{"formula": "KScCr2O8", "sg": "P-3m1, no. 164", "xc": "r²SCAN shifted to the HSE06 gap", "refractive index for 589 nm light polarised normal to the c axis": 2.06, "refractive index along the c axis at 589 nm": 2.07}
{"formula": "ZrCl3", "sg": "C2/m, no. 12", "xc": "r²SCAN+rVV10", "mh* along b [m0]": 1.7, "effective hole mass along a direction 12° from the a axis [m0]": 3.9, "hole effective mass at 12° from the normal to the ab plane [m0]": 20}
{"formula": "Pd2Ag2Ga7", "sg": "C2/m, no. 12", "xc": "r²SCAN", "plasma energy ħω_p [eV]": 5.28, "Fermi velocity vF (rms) [×10⁵ m/s]": 8.00, "figure of merit ρ0λ [×10⁻¹⁶ Ω m²]": 15.2, "minimum unscreened plasma frequency [eV]": 4.60, "highest plasma frequency ωp in any direction [eV]": 6.22, "product of resistivity and electron mean free path along the most favourable axis [×10⁻¹⁶ Ω m²]": 11.7}
{"formula": "Zr2P", "sg": "Pnma, no. 62", "xc": "r²SCAN", "R at λ = 450 nm [%]": 46, "R at λ = 550 nm [%]": 49, "R at λ = 633 nm [%]": 53, "R at λ = 650 nm [%]": 54}
{"formula": "C2H7N7O", "sg": "P21/c", "xc": "r²SCAN+rVV10 shifted to the HSE06 gap", "direct optical absorption onset E_onset at 1 μm⁻¹ [eV]": 5.62, "calculated absorption threshold measured from the band-gap energy [eV]": 0.16, "direct optical absorption onset E_onset at 10 μm⁻¹ [eV]": 5.70, "direct optical absorption coefficient α at λ = 589 nm [per μm]": 0.00, "η_max of an ideal 0.5 μm thick solar cell (direct transitions only) [%]": 0.0}
{"formula": "Sr2IrAu3Ge4", "sg": "P-4m2", "xc": "r²SCAN", "R at λ = 450 nm [%]": 42, "R at λ = 550 nm [%]": 50, "R at λ = 633 nm [%]": 61, "R at λ = 650 nm [%]": 63}
{"formula": "Zr9W4Ni", "sg": "P6_3/mmc, no. 194", "xc": "r²SCAN", "C_abs/V of a small sphere in water (400–700 nm) [μm²/μm³]": 13, "C_abs/V of a small sphere in water (700–1350 nm) [μm²/μm³]": 3.9}
{"formula": "BaIn2PaCl8", "sg": "Pmmm", "xc": "r²SCAN+rVV10", "net spin moment [Bohr magnetons per atom]": 0.00}